crystal	symmetry	functional	remark	result
Bi2La4LuSb2Zr3	C2	PET-OMat-S (machine-learned potential)	-	lowest q = 0 optical phonon frequency ν_opt (minus sign if imaginary) 48.15 1/cm
BaFeSeO6	P312	DFT-PBEsol	-	lowest q = 0 optical phonon frequency ν_opt (minus sign if imaginary) 92.79 1/cm
CoFeMn	Pnma	PET-OMat-S (machine-learned potential)	-	lowest q = 0 optical phonon frequency ν_opt (minus sign if imaginary) 145.3 1/cm
FePd2Co2Pt4	Cm	EAM (force field)	-	lowest q = 0 optical phonon frequency ν_opt (minus sign if imaginary) 70.73 1/cm
AsCaO6Sb	P312	DFT-PBEsol	-	lowest q = 0 optical phonon frequency ν_opt (minus sign if imaginary) 155.4 1/cm; mean high-frequency relative permittivity 3.637; polarization-averaged long-wavelength refractive index 1.907; Δn (ne − no) -0.201
Bi2CsNaO12Ti4	Amm2	SevenNet-0 (machine-learned potential)	-	lowest q = 0 optical phonon frequency ν_opt (minus sign if imaginary) 35.69 1/cm
C6Cs2N6NaRu	Fm-3m	SevenNet-0 (machine-learned potential)	-	lowest q = 0 optical phonon frequency ν_opt (minus sign if imaginary) -62.54 1/cm
GaNi2V	P4/mmm	MACE-MPA-0 (machine-learned potential)	-	lowest q = 0 optical phonon frequency ν_opt (minus sign if imaginary) 113.5 1/cm
HfCo7	P-6m2	DFT-r2SCAN	-	lowest q = 0 optical phonon frequency ν_opt (minus sign if imaginary) -246.9 1/cm
NbO8SbSc2	Cmmm	DFT-PBEsol	-	lowest q = 0 optical phonon frequency ν_opt (minus sign if imaginary) -62.27 1/cm
Al2Fe3Ga	P-3m1	DFT-PBEsol	-	lowest q = 0 optical phonon frequency ν_opt (minus sign if imaginary) 149.2 1/cm
Al4Co2Mn	I4mm	MACE-MPA-0 (machine-learned potential)	not the ground state; doubtful: it relaxed to a cell whose proportions differ from the given one's by over 8%	lowest q = 0 optical phonon frequency ν_opt (minus sign if imaginary) 94.72 1/cm